Computed values

BaSr₂NiSi₂O₈ [P-3m1]
functional: CAM-B3LYP
shear modulus (VRH average): 63.73 GPa
Young's modulus (Voigt–Reuss–Hill average): 161.3 GPa
elastic tensor component C11: 194.5 GPa
elastic tensor component C12: 78.83 GPa
elastic tensor component C13: 56.60 GPa
elastic tensor component C33: 264.3 GPa

BeZnSi2Sb2P2 [C2]
functional: r2SCAN meta-GGA
remark: doubtful
average high-frequency dielectric constant: 11.47
static refractive index n(0) averaged over directions: 3.387

stannic sulfide (SnS₂) [Fd-3m], uniaxial [001] strain of -3.6%
functional: HSE06 hybrid DFT
volumetric mass density: 4.341 g/cm³
average nearest-neighbor distance: 2.531 Å
shortest Sn–X distance (X in the first shell): 2.531 Å
longest Sn–neighbour distance in the first coordination sphere: 2.578 Å
average strain perpendicular to the loading direction: 1.229 %
experimental value: unstrained SnS2 (berndtite, P-3m1): density 4.5 g/cm³ (synthetic)

Cd₂MnI₆ [P-31m]
functional: DSH
maximum spin magnetic moment on a single atom: 4.671 μB

tellurium (Te) [R-3], at a pressure of 0.5 GPa
functional: HSE06 hybrid DFT
lattice parameter a: 12.26 Å
c-axis lattice parameter: 4.968 Å
volumetric mass density: 5.900 g/cm³
average nearest-neighbor distance: 2.792 Å
shortest Te–X distance (X in the first shell): 2.792 Å
longest Te–neighbour distance in the first coordination sphere: 3.570 Å
experimental value: Te (hexagonal-rhombohedral, P3121) at ambient pressure: density 6.24 g/cm³ (293 K)

Au2AgSn [I-4m2]
functional: DFT-LDA
D(E) averaged from about 0.2 eV below to about 0.2 eV above EF: 0.263 states/eV per atom
Fermi velocity averaged over the Fermi surface: 9.533 10⁵ m/s

AgCu₂Al [Pmm2]
functional: SCAN+rVV10
E_f: -0.12 eV/atom

CsCdAs [P4/nmm]
functional: evGW0@r²SCAN
calculated smallest valence-to-conduction band gap at the same k-point: 0.903 eV

La₂Pt₃Si [Pmm2]
functional: N12
calculated Eg: 0.00 eV

K2MgZnF6 [Fm-3m]
functional: HSE06 hybrid DFT
calculated Eg: 8.19 eV

In₃Ga₃P₄Sb₂ [P3m1], [11-20]–[1-100] shear strain: +4.5%
functional: HISS+SOC
remark: doubtful: the result may have an error that comes from the set-up or the analysis
strain energy per atom: 7.864 meV per atom
shear stress: 1.944 GPa

Au₂InGaSe₄ [I-42m]
functional: GGA-PBEsol
remark: without LO-TO splitting
maximum zone-center phonon frequency (no LO-TO splitting): 231 cm^-1

L21 YPd₂In
functional: DFT-LDA
E_f: -0.88 eV/atom

Hf₃Mn₂Pd [P4/mmm]
functional: SevenNet-0 (machine-learned potential)
lowest optical-branch frequency at the BZ center (negative for an imaginary mode): 46.62 cm^-1

Sr3CaO4 [Pm-3m]
functional: SevenNet-0 (machine-learned potential)
V/N: 16.8 Å³ per atom

Na3PSe4 [Pmn21]
functional: HSE06 hybrid DFT
calculated Eg: 2.94 eV